In2Ga2As2BiSb [Pm] by HSEsol (remark: doubtful: it includes the strain energy of another functional's geometry) -> energy of mixing from InGaAsBi and InGaAsSb in the R3m structure 3.575 meV/atom